With r2SCAN, we obtain for monoclinic Fe$_3$Ni$_7$ (#12) an electronic density of states at the Fermi level N(E$_F$) of 0.60 per eV per atom.
With HSE06, we obtain for trigonal Cs$_2$KAt$_3$ (#164) a theoretical energy band gap of 4.02 eV.
Calculations on orthorhombic InCm$_2$SbO$_7$ (#74) with r2SCAN yield a theoretical band gap with SOC of 1.77 eV.
With r2SCAN, we obtain for trigonal Cs$_3$NaCr$_2$O$_8$ (#164) a volume per atom of 19.1 Å3/atom.
Calculations on tetragonal PuBrF (#129) with r2SCAN+U yield a nearest-neighbour Pu–F distance of 2.56 Å and a nearest-neighbour Pu–Br distance of 3.18 Å.
Calculations on cubic Ba$_2$ThIrO$_6$ (#225) with r2SCAN yield a real part of the dielectric constant at a wavelength of 633 nm of 4.7 and an imaginary part of the dielectric function at 633 nm of 0.05.
Calculations on orthorhombic Ca$_2$Au$_5$Ge$_3$ (#72) with r2SCAN yield a volume per atom of 20.6 Å3/atom.
With r2SCAN, we obtain for rhombohedral Mg$_2$ZrCu$_9$ (#166) an electronic density of states at the Fermi level N(E$_F$) of 0.53 per eV per atom.